In2Te2Se [Cc], (010) surface | r²SCAN+rVV10 | semi-local DFT electron affinity (EA) 4.16 eV | ionisation energy I at the semilocal level 5.46 eV
potassium tetrafluorochlorate [I4/mcm, no. 140], (100) surface plane | r²SCAN+rVV10 | semi-local DFT electron affinity (EA) 3.71 eV | ionisation energy I at the semilocal level 7.70 eV
bismuth sulfide [Pnma, no. 62], (100) surface plane | r²SCAN+rVV10 | semi-local DFT electron affinity (EA) 4.25 eV | ionisation energy I at the semilocal level 5.75 eV
LiGeON [Pca21], (010) surface | r²SCAN+rVV10 | semi-local DFT electron affinity (EA) 2.10 eV | ionisation energy I at the semilocal level 6.18 eV
ZrS3 [P21/m], (001) surface | r²SCAN+rVV10 | semi-local DFT electron affinity (EA) 4.81 eV | ionisation energy I at the semilocal level 6.15 eV
In₃SbTe₃ [Cm, no. 8], (010) surface plane | r²SCAN+rVV10 | semi-local DFT electron affinity (EA) 4.50 eV | ionisation energy I at the semilocal level 4.91 eV
InGa₃O₆ [P-1, no. 2], (010) surface plane | r²SCAN+rVV10 | semi-local DFT electron affinity (EA) 4.31 eV | ionisation energy I at the semilocal level 6.97 eV
calcium orthostannate [Pbam, no. 55], (111) surface plane | r²SCAN+rVV10 | semi-local DFT electron affinity (EA) 2.08 eV | ionisation energy I at the semilocal level 5.58 eV
scheelite-type potassium pertechnetate [I4₁/a, no. 88], (001) surface plane | r²SCAN+rVV10 (remark: about 1.1 eV less on a face of like energy) | semi-local DFT electron affinity (EA) 4.27 eV | ionisation energy I at the semilocal level 7.93 eV
orthorhombic zinc tin nitride [Pna2₁, no. 33], (010) surface plane | r²SCAN+rVV10 | semi-local DFT electron affinity (EA) 5.20 eV | ionisation energy I at the semilocal level 5.71 eV
ferroelectric orthorhombic hafnium oxide, (210) surface plane | r²SCAN (remark: about 0.8 eV more on a face of like energy) | semi-local DFT electron affinity (EA) 2.06 eV | ionisation energy I at the semilocal level 7.00 eV; vs experiment: HfO2 (phase not stated): electron affinity 2.5 eV
WSeS [P-3m1], (0001) surface | r²SCAN+rVV10 (remark: about 0.7 eV less on a face of like energy) | semi-local DFT electron affinity (EA) 4.46 eV | ionisation energy I at the semilocal level 5.20 eV